{"formula": "(100)-oriented Ga₃AgBa surface", "sg": "I4mm", "case": "slab thickness = 9.0 Å", "xc": "hybrid DFT (HSE06)", "work function [eV]": 3.3}
{"formula": "Mn3Fe2Co", "sg": "Cmm2", "case": "(010) surface, 3.9 Å film", "xc": "DFT (r2SCAN)", "density of states within about 0.2 eV of the Fermi level [states/eV per atom]": 0.792, "spin polarisation near the Fermi level [%]": -53.72, "largest spin moment on one atom [μB]": 4.026}
{"formula": "(010)-oriented GdO₂ surface", "sg": "C2/m", "case": "slab thickness = 7.8 Å", "xc": "HISS", "computed band gap [eV]": 4.8}
{"formula": "2H-AlCuO₂", "case": "Sc-for-Cu substitution (Sc(Cu)), 1 in every 8 substituted", "xc": "MACE-MPA-0 (machine-learned potential)", "substitution energy [eV]": -1.6}
{"formula": "ScY₃La₁₂", "sg": "P4/mmm", "xc": "r2SCAN+SOC", "density of states within about 0.4 eV of the Fermi level [states/eV per atom]": 1.426}
{"formula": "(001)-oriented CuBaAs surface", "sg": "P2₁3", "case": "slab thickness = 13.2 Å", "xc": "AM05", "ionization potential [eV]": 2.5}
{"formula": "(100)-oriented anti-ThCr2Si2-type BiGd₂O₂ surface", "case": "slab thickness = 7.7 Å", "xc": "DFT (r2SCAN)", "largest spin moment on one atom [μB]": 6.916}
{"formula": "BeP₂", "sg": "P2₁/c", "case": "neutral H interstitial (Hᵢ), 24 atoms/cell", "xc": "hybrid DFT (HSE06)", "computed widest gap near the Fermi level [eV]": 1.525, "computed gap between filled and empty levels [eV]": 0.000}
{"formula": "Mo₅NbTi₂", "sg": "I4/mmm", "case": "neutral antisite Mo on the Nb sublattice (Mo(Nb)), 32 atoms/cell", "xc": "rVV10", "density of states within about 0.4 eV of the Fermi level [states/eV per atom]": 0.985}
{"formula": "Sn₄Rb₈Te₁₉I", "sg": "Cm", "xc": "DFT (r2SCAN)", "lattice constant a [Å]": 16.04, "lattice constant b [Å]": 12.73, "lattice constant c [Å]": 12.24}
{"formula": "MoWTe4", "sg": "Pmn21", "xc": "r2SCAN+D3(BJ)", "mean distance from W to its 8 nearest neighbours [Å]": 2.782}
{"formula": "LaYBC2", "sg": "I4mm", "case": "(100) surface, 7.5 Å film", "xc": "DFT (r2SCAN)", "mean distance to the nearest neighbour [Å]": 1.852, "distance between the film's outermost nuclei [Å]": 5.959, "shortest distance between two atoms [Å]": 1.448}
{"formula": "LaHI₂", "case": "two-dimensional (2D) nanosheet", "xc": "r2SCAN+D3(BJ)-ATM", "electron affinity [eV]": 3.2}
{"formula": "Ni4Al", "sg": "C2/m", "case": "Si substituting for Al, 1 in 6", "xc": "DFT (r2SCAN)", "lattice constant a [Å]": 7.789, "lattice constant b [Å]": 3.554, "lattice constant c [Å]": 5.509, "mean distance from the doped site to its 12 nearest neighbours [Å]": 2.459, "change in volume per atom [%]": -0.687}
{"formula": "AlAgZr", "sg": "P6̄m2", "xc": "DFT-PBEsol", "remark": "without LO-TO splitting", "highest zone-center phonon [cm-1]": 313}
{"formula": "1T-VSe₂", "case": "Sb-for-Se substitution (Sb(Se)), 1 in every 18 substituted", "xc": "HISS", "net spin moment of the cell [μB]": 11.62, "largest spin moment on one atom [μB]": 1.842}